Simulation summary

Ge$_3$SeTe$_2$ (space group P3m1, trigonal), +2.4% biaxial strain in the (0001) plane
functional: LDA
energy relative to the unstrained structure: 9.472 meV atom⁻¹
half-trace of the in-plane stress tensor (compression negative): 2.514 GPa

PNO (space group I2$_1$2$_1$2$_1$, orthorhombic), -0.8% uniaxial strain along [100]
functional: PBEsol+D3(BJ)
energy relative to the unstrained structure: 0.239 meV atom⁻¹
uniaxial stress (tension positive): -0.704 GPa

S (space group C222$_1$, orthorhombic), +1.5% biaxial strain in the (001) plane
functional: r²SCAN+D3(BJ)
energy relative to the unstrained structure: 0.488 meV atom⁻¹
half-trace of the in-plane stress tensor (compression negative): 0.294 GPa

Mg$_2$SiO$_4$ (space group P-3m1, trigonal), +1.2% uniaxial strain along [1-100]
functional: SevenNet-l3i5 (machine-learned potential)
energy relative to the unstrained structure: 0.555 meV atom⁻¹
uniaxial stress (tension positive): 1.346 GPa

intermetallic Pd$_2$Tl$_3$ (space group P-3m1, trigonal), -2.4% biaxial strain in the (10-10) plane, other dimensions held
functional: PET-OMat-S (machine-learned potential)
energy relative to the unstrained structure: 12.22 meV atom⁻¹
half-trace of the in-plane stress tensor (compression negative): -3.841 GPa

MgHg3SSe2Te (space group Cm), -2.4% biaxial strain in the (100) plane
functional: r²SCAN
energy relative to the unstrained structure: 8.352 meV atom⁻¹
half-trace of the in-plane stress tensor (compression negative): -1.912 GPa

NaScBi2O6 (space group R3), -1.5% biaxial strain in the (0001) plane
functional: GGA-PBEsol
energy relative to the unstrained structure: 4.234 meV atom⁻¹
half-trace of the in-plane stress tensor (compression negative): -3.240 GPa

WMoS$_3$Se (space group P3m1, trigonal), +1.2% uniaxial strain along [0001]
functional: GFN1-xTB (tight binding)
remark: doubtful: it relaxed to a cell whose proportions differ from the given one's by over 8%
energy relative to the unstrained structure: 0.638 meV atom⁻¹
uniaxial stress (tension positive): 0.935 GPa

SnSi$_4$Ge$_2$C (space group Pm, monoclinic), -1% biaxial strain in the (001) plane
functional: PET-OMAD-S (machine-learned potential)
energy relative to the unstrained structure: 2.064 meV atom⁻¹
half-trace of the in-plane stress tensor (compression negative): -1.663 GPa

yttrium aluminum oxide (YAl$_3$O$_6$) (space group R3, rhombohedral), +0.75% uniaxial strain along [0001]
functional: PET-OMAD-S (machine-learned potential)
energy relative to the unstrained structure: 0.514 meV atom⁻¹
uniaxial stress (tension positive): 2.283 GPa

HfZrS$_3$Se (space group Pm, monoclinic), +1% uniaxial strain along [001]
functional: PET-OMat-S+D3(BJ) (machine-learned potential)
energy relative to the unstrained structure: 0.873 meV atom⁻¹
uniaxial stress (tension positive): 1.220 GPa

yttrium silver tin sulfide (YAgSn$_2$S$_4$) (space group P2/m, monoclinic), -1% uniaxial strain along [001]
functional: GGA-PBEsol
energy relative to the unstrained structure: 0.475 meV atom⁻¹
uniaxial stress (tension positive): -0.679 GPa

HgTe (space group P3221), +2% biaxial strain in the (11-20) plane, other dimensions held
functional: PET-OMAD-S (machine-learned potential)
energy relative to the unstrained structure: 5.065 meV atom⁻¹
half-trace of the in-plane stress tensor (compression negative): 1.278 GPa

ZnO (space group I4cm), -4.5% biaxial strain in the (110) plane, other dimensions held
functional: CHGNet 0.3.0 (machine-learned potential)
energy relative to the unstrained structure: 47.20 meV atom⁻¹
half-trace of the in-plane stress tensor (compression negative): -13.61 GPa

4H-Ag, -1.2% uniaxial strain along [11-20]
functional: r²SCAN
remark: doubtful
energy relative to the unstrained structure: 0.840 meV atom⁻¹

CuAu-ordered Ga$_{0.5}$Al$_{0.5}$N, +2.25% shear strain between [100] and [001]
functional: GGA-PBEsol
energy relative to the unstrained structure: 2.804 meV atom⁻¹
shear stress σ$_s$: 3.671 GPa

mazorite (Ba$_3$P$_2$O$_8$), +4.5% shear strain between [1-100] and [11-20]
functional: GGA-PBEsol
energy relative to the unstrained structure: 2.965 meV atom⁻¹
shear stress σ$_s$: 1.472 GPa

lanthanum scandium sulfide (LaSc$_3$S$_4$) (space group Pm-3m, cubic), -0.75% biaxial strain in the (001) plane
functional: MACE-MPA-0 (machine-learned potential)
energy relative to the unstrained structure: 1.578 meV atom⁻¹
half-trace of the in-plane stress tensor (compression negative): -1.700 GPa

sodium lithium bismuth iodide (NaLi$_2$BiI$_6$) (space group R3, rhombohedral), +1.5% biaxial strain in the (0001) plane
functional: PET-OMat-S (machine-learned potential)
energy relative to the unstrained structure: 1.392 meV atom⁻¹
half-trace of the in-plane stress tensor (compression negative): 0.391 GPa

barium titanium niobium oxide (BaTiNb$_2$O$_8$) (space group P-3m1, trigonal), +3% uniaxial strain along [11-20]
functional: r²SCAN
energy relative to the unstrained structure: 4.178 meV atom⁻¹
uniaxial stress (tension positive): 2.691 GPa

zinc-blende ZnTe, +1.2% uniaxial strain along [001]
functional: r²SCAN
energy relative to the unstrained structure: 0.547 meV atom⁻¹
uniaxial stress (tension positive): 0.542 GPa

barium rhenium hydride (Ba$_2$ReH$_7$) (space group Cm, monoclinic), +1.6% biaxial strain in the (001) plane, other dimensions held
functional: GGA-PBEsol
energy relative to the unstrained structure: 2.082 meV atom⁻¹
half-trace of the in-plane stress tensor (compression negative): 1.457 GPa

intermetallic Mg$_6$NiPtPd$_4$ (space group I4/mmm, tetragonal), -0.8% uniaxial strain along [001]
functional: MACE-MPA-0 (machine-learned potential)
remark: doubtful: it relaxed to a cell whose proportions differ from the given one's by over 8%
energy relative to the unstrained structure: 0.124 meV atom⁻¹
uniaxial stress (tension positive): -0.324 GPa

hexagonal BaBr$_2$, -1.5% uniaxial strain along [1-100]
functional: PET-OMat-S+D3(BJ) (machine-learned potential)
energy relative to the unstrained structure: 0.741 meV atom⁻¹
uniaxial stress (tension positive): -0.460 GPa

CuGePS (space group R3m, rhombohedral), +3.38% shear strain between [1-100] and [11-20]
functional: HSE06
energy relative to the unstrained structure: 3.276 meV atom⁻¹
shear stress σ$_s$: 1.641 GPa

CuAu-type In$_{0.5}$Ga$_{0.5}$P, +0.5% uniaxial strain along [001]
functional: rVV10
energy relative to the unstrained structure: 0.122 meV atom⁻¹
uniaxial stress (tension positive): 0.349 GPa

strontium cadmium antimonide (Sr$_2$CdSb$_2$) (space group Cmc2$_1$, orthorhombic), -0.5% uniaxial strain along [001]
functional: PET-MAD-S 1.6 (machine-learned potential)
energy relative to the unstrained structure: 0.071 meV atom⁻¹
uniaxial stress (tension positive): -0.132 GPa

SrCa3Te2S2 (space group Cmmm), +0.75% biaxial strain in the (001) plane
functional: GGA-PBEsol
energy relative to the unstrained structure: 0.911 meV atom⁻¹
half-trace of the in-plane stress tensor (compression negative): 0.685 GPa

alpha-AgGaO$_2$ (space group R-3m, rhombohedral), +3% uniaxial strain along [1-100], other dimensions held
functional: GGA-PBEsol
energy relative to the unstrained structure: 6.887 meV atom⁻¹
uniaxial stress (tension positive): 6.625 GPa

SnSi7 (space group I-42m), -2% biaxial strain in the (001) plane
functional: GFN1-xTB (tight binding)
energy relative to the unstrained structure: 7.313 meV atom⁻¹
half-trace of the in-plane stress tensor (compression negative): -2.599 GPa

TiMoGeC$_3$ (space group P3m1, trigonal), +1.6% biaxial strain in the (0001) plane
functional: HSE06
energy relative to the unstrained structure: 8.101 meV atom⁻¹
half-trace of the in-plane stress tensor (compression negative): 6.244 GPa

Mg4SSe3 (space group Pm-3m), +1.6% uniaxial strain along [110], other dimensions held
functional: optPBE-vdW
energy relative to the unstrained structure: 1.892 meV atom⁻¹
uniaxial stress (tension positive): 1.897 GPa